DFT (PBE) run on Cs₂AuAlI₆ (P4/mmm) finished: density = 5.093 g/cm3, mean NN distance = 3.087 Å, lattice constant a = 5.800 Å, unit-cell edge length c = 12.13 Å, mean Au-site bond distance (CN = 6) = 3.049 Å
DFT (PBEsol) run on TaSbS5 (Amm2) finished: density = 4.161 g/cm3, mean NN distance = 2.446 Å, lattice constant a = 4.578 Å, unit-cell edge length b = 4.988 Å, unit-cell edge length c = 16.19 Å, mean Sb-site bond distance (CN = 6) = 2.606 Å
r2SCAN meta-GGA run on Hf₂CAl (Imm2) finished: density = 10.62 g/cm3, mean NN distance = 2.262 Å, lattice constant a = 3.139 Å, unit-cell edge length b = 7.791 Å, unit-cell edge length c = 5.064 Å, mean Al-site bond distance (CN = 2) = 2.128 Å; vs observed: Hf2CAl (P63/mmc): density = 9.94 g/cm³ (theoretical density from lattice parameters)
DFT (PBE) run on Ga3N2As (Imm2) finished: density = 5.744 g/cm3, mean NN distance = 2.061 Å, lattice constant a = 3.482 Å, unit-cell edge length b = 10.51 Å, unit-cell edge length c = 4.930 Å, mean N-site bond distance (CN = 4) = 2.029 Å